TaRuSb(110) (F-43m) on an YF3(010) (Pnma) substrate by r²SCAN+rVV10 with HSE06 band edges -> valence band offset Ev(TaRuSb) − Ev(YF3) 6.36 eV, conduction band offset Ec(TaRuSb) − Ec(YF3) -2.71 eV
YSi(010) (Cmcm)/ScBO3(10-11) (R-3c) by r²SCAN+rVV10 -> shortest nearest-neighbor distance across the interface 2.23 Å, interface dipole (ID) -0.28 eV
Ti2AlN(0001) (P6_3/mmc)/HfZrO4(102) (P2_1) [ferroelectric hafnia (210)] by r²SCAN+rVV10 -> shortest nearest-neighbor distance across the interface 2.11 Å, interface dipole (ID) 1.70 eV
Tl(0001) bonded to graphite-structured C(0001) by r²SCAN+rVV10 (remark: this method failed its lab check) -> interfacial work of separation 0.46 J/m2, work of adhesion (limited to the metal's work of cohesion) 0.46 J/m2, contact angle θ 91 deg
NiSi2 deposited on Si(111), with segregated Zr by r²SCAN with HSE06 band edges (remark: this method failed its lab check) -> φBn 0.07 eV, φBp 1.05 eV
HfS2(0001) (P-3m1)/CuCl(111)A (F-43m) by r²SCAN+rVV10 -> shortest nearest-neighbor distance across the interface 2.20 Å
Sc3Si5 on Si(111), with segregated Sn by r²SCAN with HSE06 band edges (remark: this method failed its lab check) -> φBn 0.15 eV, φBp 0.97 eV
BaF2(111) (Fm-3m)/Bi2In4S9(001) (P2_1/m) by r²SCAN+rVV10 -> interfacial work of separation 0.51 J/m2, shortest nearest-neighbor distance across the interface 2.14 Å, interface dipole (ID) -1.24 eV
ZnS(110) (F-43m)/Ga2O3(01-12) (R-3c) by r²SCAN+rVV10 -> interfacial work of separation 0.54 J/m2, shortest nearest-neighbor distance across the interface 2.00 Å, interface dipole (ID) 0.61 eV
Cr3Si deposited on CdZnTe2(001) by r2SCAN -> energy per unit interface area 1.73 J/m2
CuBS2(103) (I-42d) on a Mg2SiO4(100) (Pnma) substrate by r²SCAN+rVV10 with HSE06 band edges -> valence band offset Ev(CuBS2) − Ev(Mg2SiO4) 2.17 eV, conduction band offset Ec(CuBS2) − Ec(Mg2SiO4) -1.88 eV
MoP on 3C-SiC(110) by r2SCAN -> energy per unit interface area 2.69 J/m2